Compound & System & Theory & Remark & ¹⁷O quadrupolar coupling constant C_Q [MHz] \\
\hline
low-density a-InGaZnO₄ (ρ = 5.53 g/cm³) & O atom (bonded to 2 Ga and 1 Zn; to 1 Ga and 3 Zn without the defect; 2.73 Å from the defect) at interstitial H (charge -1; as H on metal; nearest metals Ga at 1.5 Å, Ga at 2.5 Å, Ga at 2.6 Å, Zn at 3.2 Å and Ga at 3.4 Å) & LAK on r²SCAN geometries & such values missed their lab check; a learned potential made the glass; usually not the lowest form at this charge; includes a lasting rearrangement of the glass & 2.40 \\